{"formula": "Ag2MnSeO6", "sg": "R3", "case": "spins parallel", "xc": "r2SCAN meta-GGA", "largest spin moment on one atom [μB]": 2.756}
{"formula": "Ta2W3Ti2", "sg": "R-3m", "xc": "AM05", "density of states within about 0.2 eV of the Fermi level [states/eV per atom]": 1.190}
{"formula": "Al2Ga3N3As2", "sg": "C2", "case": "-1.5% biaxial strain in the (001) plane", "xc": "HSE12", "calculated smallest direct gap [eV]": 2.527}
{"formula": "MnNi6Zn", "sg": "P4/mmm", "xc": "MS1", "density of states within about 0.2 eV of the Fermi level [states/eV per atom]": 0.536, "spin polarisation near the Fermi level [%]": -30.13, "largest spin moment on one atom [μB]": 3.518}
{"formula": "InScN2", "sg": "P-3m1", "xc": "r²SCAN+rVV10", "volume [Å³/atom]": 14}
{"formula": "α-KrF2", "sg": "I4/mmm", "case": "at 1.5 GPa", "xc": "HSE06+D3", "remark": "doubtful", "hole mass (harmonic mean over directions) [m_e]": 2.869}
{"formula": "PbSnSTe", "sg": "P2/m", "xc": "DFT (PBEsol)", "energy of formation [eV/atom]": -0.4}
{"formula": "Fe2Ga3", "sg": "P-3m1", "xc": "DFT-LDA", "volume [Å³/atom]": 14}
{"formula": "CaNi2Sb2O4Se2", "sg": "I4/mmm", "case": "-1.2% uniaxial strain along [110]", "xc": "rev-vdW-DF2", "calculated band gap [eV]": 0.0}
{"formula": "Pb3GeS4", "sg": "Pmn21", "xc": "DFT (PBEsol)", "hole mass (harmonic mean over directions) [m_e]": 0.285}
{"formula": "Ir2Cu3Al3", "sg": "P3m1", "xc": "r2SCAN meta-GGA", "lattice constant a [Å]": 4.162, "lattice constant c [Å]": 7.628, "density [g/cm³]": 9.520, "mean distance to the nearest neighbour [Å]": 2.469, "shortest distance from Ir to its first shell of neighbours [Å]": 2.406, "longest distance from Ir to its first shell of neighbours [Å]": 2.777}
{"formula": "Hf2N2Se", "sg": "P63/mmc", "xc": "MS0", "volume [Å³/atom]": 15}